We ran r2SCAN on Co2 Y6 Zn1 (Immm) and found that its average formation energy E_f for a vacancy set is 1.42 eV.